DFT results

α-Al2O3 (R-3c, No. 167), Ga_Al defect, neutral / DFT-r2SCAN / Ga off-site displacement Δr: 0.06 Å